Computed values

[r2SCAN0] trigonal CdZn5SSe5 [#156], [11-20] axis strained uniaxially by -1.6%: calculated band gap = 3.25 eV
[DFT-r2SCAN] tetragonal YCoOsGe2 [#119]: density = 9.567 g/cm³, mean distance to the nearest neighbour = 2.542 Å, lattice constant a = 4.086 Å, lattice constant c = 10.05 Å, mean distance from the Os site to its 4 nearest neighbours = 2.388 Å